Computed values

A surface Hf atom (bonded to 4 F and O, and to 2 N of the adsorbate; 0.4 Å above the adsorbate-free surface's top heavy atom) beside intact adsorbed Ta(NMe2)5 on fluorinated m-HfO$_{2}$($\bar{1}$11) slab with 18.3 F atoms per nm² of surface (adsorbed at a surface density of 0.76 × 10¹⁴ per cm²) was studied in HSE06 ΔSCF on r2SCAN+rVV10 geometries (remark: its lab check passed, but had no case like this; the surface is metastable, as it has a lower form; a bond of the surface opens; less sure for a transition metal in a compound), where its core-level Hf 4f7/2 binding-energy shift (relative to the substrate's own line) equals 0.76 eV.